According to r2SCAN+rVV10, the reaction O-H* + FeCp2 → O-Fe(C5H5)* + CpH (first ligand exchange) on low-cristobalite SiO$_{2}$(101) with 4.9 single silanol groups per square nanometre (1.63 nm² cell) (remark: this method missed its lab check on barriers; a higher saddle may lie on the way; a spin crossing wasn't calculated; a structure isn't fully relaxed; its electronic state is in doubt; the path was followed in a higher electronic state) has an activation barrier relative to the adsorbed state of 2.22 eV, a ΔE‡ measured from the infinitely separated reactants of 1.48 eV, a ΔE‡_rev (adsorbed products) of 1.00 eV and a max(E$_{j}$ − E$_{i}$) over all states i and later states j of the reaction path, including the desorbed state of 2.22 eV.